DFT results

Zr substitutional at the Mo site of freestanding single-layer 2H-MoTe2; HSE06 (remark: not checked against measurements); defect formation energy in the neutral charge state, with chemical potentials set by hcp Zr and bcc Mo -1.03 eV
Nb substitutional at the W site of freestanding single-layer 2H-WS2; HSE06 (remark: not checked against measurements); zero-charge formation energy from bcc Nb and bcc W metals -0.55 eV
O2_S defect in free-standing single-layer 2H-MoS2; rev-vdW-DF2 (remark: a lower bound, as the guest's own compounds aren't counted; not checked against measurements); formation energy in charge state 0, Mo-rich conditions, with O in equilibrium with O2 gas -3.25 eV; formation energy in charge state 0, S-rich conditions, with O in equilibrium with O2 gas -1.92 eV
Y-for-N substitution in a suspended h-BN monolayer; rev-vdW-DF2 (remark: the same atoms are lower as another defect; not checked against measurements); formation energy when neutral (from hcp Y and N2 gas) 9.48 eV
W-site Sn paired with a neighbouring Se vacancy in free-standing ML 2H-WSe2; rev-vdW-DF2 (remark: a lower bound, as the guest's own compounds aren't counted; not checked against measurements); E_f(q = 0), W-rich, μ_Sn = μ(α-Sn) 4.84 eV; E_f(q = 0), Se-rich, μ_Sn = μ(α-Sn) 4.10 eV
Cu on In's site in free-standing monolayer InSe; HSE06 (remark: a lower bound, as the guest's own compounds aren't counted; not checked against measurements); formation energy of the neutral defect under In-rich conditions, with μ_Cu referenced to fcc Cu 1.49 eV; formation energy of the neutral defect under Se-rich conditions, with μ_Cu referenced to fcc Cu 0.20 eV
Mo vacancy in freestanding monolayer 2H-MoSe2; HSE06 (remark: not checked against measurements); zero-charge defect formation energy, bcc molybdenum metal reservoir 6.60 eV; E_form of the neutral defect, Mo-rich 6.60 eV; E_form of the neutral defect, Se-rich 4.30 eV